DFT results

Crystal  Space group  Theory  Plasmonic quality −ε1/ε2 at 633 nm  Reflectance at 633 nm [%]  Share of sunlight that a flat surface absorbs [%]  Transmittance of daylight through a film 10 nm thick [%]
1T-TiTe2  P-3m1  r2SCAN+D4  0.00  32  56  45